Calculated properties

| formula | symmetry | system | theory | remark | result |
|---|---|---|---|---|---|
| intermetallic Zr6Cr3Ir2Au | Cmmm | - | SevenNet-0 (machine-learned potential) | - | V/N 18 Å^3/atom |
| lithium copper bromide (Li4CuBr5) | R3m | - | GGA-PBEsol | - | theoretical direct band gap 1.588 eV |
| sodium calcium lutetium hydride (NaCaLuH6) | P-6 | - | r²SCAN | - | lowest zone-centre optic mode frequency (negative when imaginary) 44.44 cm^-1 |
| thallium palladium mercury bromide (Tl2PdHgBr6) | C2/m | - | GGA-PBEsol | - | Debye temperature from elastic wave velocities 102.2 K |
| D019 YMg3 | P63/mmc | - | r²SCAN | - | resistivity ρ at 300 K 31 micro-ohm cm |
| intermetallic La2NiPtBi2 | P-4m2 | - | HISS+SOC | doubtful: the gap is so narrow that the bands may be crossed or inverted | theoretical band gap 0.1 eV |
| YTlTe2 | C2/m | - | PET-OMAD-S (machine-learned potential) | - | Voigt–Reuss–Hill shear modulus 20.27 GPa; Young's modulus (Voigt–Reuss–Hill average) 51.05 GPa; VRH Poisson's ratio 0.259; longitudinal sound velocity v_l (polycrystalline) 3.002 km s⁻¹; isotropic aggregate V_S 1.711 km s⁻¹; Debye temperature from elastic wave velocities 176.7 K |
| Mg3HgZn4S8 | P3m1 | - | GGA-PBEsol | doubtful | ⟨ε_∞⟩ 5.668; directionally averaged lattice thermal conductivity κ_L at 300 K 4.634 W/m·K; κ_L (⊥ c, 300 K) 6.198 W/m·K; c-axis lattice thermal conductivity at 300 K 1.506 W/m·K; mean κ_lat of the monoisotopic crystal at T = 300 K 4.811 W/m·K; zero-frequency electronic refractive index (directional average) 2.381 |
| intermetallic TiAg5 | P4/mmm | - | PET-OMat-S (machine-learned potential) | - | V/N 18 Å^3/atom |
| intermetallic Ti2W | I4/mmm | - | HISS | - | density of electronic states g(E) within roughly 0.2 eV on either side of the Fermi level 1.016 states/eV per atom; mean magnitude of the group velocity on the Fermi surface 3.001 10⁵ m/s |
| Si2GeSn | R3m | at 2 GPa | OFR2 | - | V/N 23 Å^3/atom |
| intermetallic Ru2CuAl3 | Cmmm | - | r²SCAN | - | V/N 13 Å^3/atom |
| intermetallic CoCu2 | P-62m | - | PET-OMat-S (machine-learned potential) | - | K_0 154 GPa |
| intermetallic IrIn | Pm-3m | - | LDA | - | theoretical band gap 0.0 eV |
| NiLaBN | P4/nmm | - | LDA | - | density of electronic states g(E) within roughly 0.2 eV on either side of the Fermi level 0.399 states/eV per atom |
| ZnAg2SiS4 | Pmn21 | - | SevenNet-l3i5 (machine-learned potential) | - | Voigt–Reuss–Hill shear modulus 17.39 GPa; Young's modulus (Voigt–Reuss–Hill average) 47.47 GPa; VRH Poisson's ratio 0.365; longitudinal sound velocity v_l (polycrystalline) 4.394 km s⁻¹; isotropic aggregate V_S 2.024 km s⁻¹; Debye temperature from elastic wave velocities 244.6 K |
| B3As2Sb | P3m1 | -0.75% biaxial strain in the (10-10) plane | PET-OMat-S (machine-learned potential) | - | V/N 15 Å^3/atom |
| intermetallic Lu2PdAg | P4/mmm | - | HSE | - | V/N 22 Å^3/atom |
| yttrium indium aluminum nitride (YInAl2N4) | I-4 | +3% biaxial strain in the (001) plane | r²SCAN | - | theoretical direct band gap 2.361 eV |
| calcium platinum silver germanide (CaPtAgGe2) | F222 | on the lattice of SrPtAgGe2 | GGA-PBEsol | - | average nearest-neighbor distance 2.714 Å; mean Ca-site bond distance (CN = 16) 3.382 Å |
| In2Sn | C2/m | - | GGA-PBEsol | without LO-TO splitting | highest phonon wavenumber at q = 0 (without LO–TO splitting) 112 cm^-1 |
| calcium iron cobalt silicide (Ca2FeCo3Si4) | C222 | - | HSE | - | theoretical band gap 0.0 eV |
| intermetallic Pd2AgZn6 | P-62m | - | vdW-DF3-opt2 | - | density of electronic states g(E) within roughly 0.2 eV on either side of the Fermi level 0.284 states/eV per atom |
| molybdenum aluminum silicide (Mo6AlSi) | Pm-3 | - | TM | - | V/N 15 Å^3/atom |